Computed values

Compound & Symmetry & System & Method & Electronic density of states D(EF) per atom of the conducting material [states/(eV atom)] \\
\hline
Cu & Fm-3m & free-standing 3.1 nm thick (111) film, 15 atomic layers, with 9 F atoms/nm² adsorbed in an ordered layer on the top face & PBEsol on rescaled r²SCAN geometries & 0.305 \\